Calculated properties

r²SCAN run on orthorhombic Na3IO4 [Pmn21, No. 31] finished: V/N = 14 A^3/atom
r²SCAN+rVV10 shifted to the HSE06 gap run on rhombohedral NaTlAl2Cl8 [R-3, No. 148] finished: direct absorption onset at α = 1 μm⁻¹ = 6.64 eV, calculated E_onset − Eg = 0.01 eV, direct absorption onset at α = 10 μm⁻¹ = 6.64 eV, absorption coefficient at 589 nm from direct transitions = 0.00 per μm, photovoltaic efficiency limit of a 0.5 μm film from direct optical transitions = 0.0 %
r²SCAN run on orthorhombic PdAl7 [Cmcm, No. 63] finished: volume-normalized absorption cross section of a small nanosphere in water (400–700 nm) = 4.3 μm²/μm³, volume-normalized absorption cross section of a small nanosphere in water (700–1350 nm) = 1.0 μm²/μm³
r²SCAN+rVV10 run on tetragonal Rb2TiBr5Cl [I4mm, No. 107] finished: V/N = 31 A^3/atom